Simulation summary

formula & symmetry & system & functional & result & expt. \\
\hline
molybdenum mononitride (MoN) & P6$_{3}$/mmc, No. 194 & - & RPBE & density of states within about 0.4 eV of the Fermi level 0.393 states/eV per atom & - \\
AgCuSn & I4/mmm, No. 139 & substitutional Zn on the Sn site, 25% Zn substitution & PBEsol & density of states within about 0.4 eV of the Fermi level 0.337 states/eV per atom & - \\
Ag$_{3}$Cd & P6$_{3}$/mmc, No. 194 & - & PBEsol & volume 17.3 Å³/atom & - \\
copper(II) oxide (CuO) & P4$_{2}$/mmc, No. 131 & (101)-oriented surface, 10.2-Å-thick slab & PBE & density of states within about 0.2 eV of the Fermi level 0.617 states/eV per atom & - \\
ZnSiCS & R3m, No. 160 & freestanding sheet, N = 2 layers & vdW-DF-C09 & calculated band gap 0.00 eV & - \\
Ta$_{2}$W$_{2}$CN$_{3}$ & P3m1, No. 156 & - & PBE & density of states within about 0.2 eV of the Fermi level 0.249 states/eV per atom & - \\
W2Mo & Fmmm & (010) surface, 6.7 Å film & PBEsol & mean distance to the nearest neighbour 2.665 Å; distance between the film's outermost nuclei 4.304 Å; shortest distance between two atoms 2.664 Å & - \\
(001) rock-salt thallium(I) iodide surface & - & 10.7-Å-thick slab & LDA & calculated band gap 2.27 eV & bulk TlI (Cmcm): band gap 2.8 eV \\
LiMg$_{2}$Ga & Fm-3m, No. 225 & - & LDA & density of states within about 0.2 eV of the Fermi level 0.258 states/eV per atom; mean Fermi velocity 6.715 10⁵ m/s & - \\
aluminum nitride (AlN) & F-43m, No. 216 & (110)-oriented surface, 7.8-Å-thick slab & PBEsol & electron affinity 3.12 eV & AlN (phase not stated): electron affinity 1.9 eV (clean surface, approximate) \\
(010) BaSrCuO$_{3}$ surface & Imm2, No. 44 & 4.0-Å-thick slab & PBE & work function 2.68 eV & - \\
(001) rock-salt lanthanum antimonide surface & Fm-3m, No. 225 & 16.4-Å-thick slab & PBE & surface energy 0.49 J/m2 & - \\